Calculated properties

Formula	Case	Method	Remark	⁷¹Ga quadrupolar coupling constant C_Q [MHz]
amorphous InGaZnO4 of low density (5.53 g/cm³)	Ga atom (bonded to 4 O at 1.83 to 1.85 Å), defect-free, quenched sample 4	HSE06 on r2SCAN geometries	such values missed their lab check; a learned potential made the glass	9.0